DFT results

## pristine (-111) facet of m-ZrO₂, surface O atom (bonded to 3 Zr, and to S of the adsorbate; 0.2 Å below the adsorbate-free surface's top heavy atom) beside reacted SF4 (split into F3S (on O and Zr) and F (on Zr)), surface coverage 0.75 nm⁻²
r²SCAN+rVV10 results
remark: other products may be lower
distance from O to its nearest bonded Zr neighbour: 2.32 Å
d_max(O–Zr): 2.70 Å
distance from surface O to the bonded S atom of the adsorbate: 1.52 Å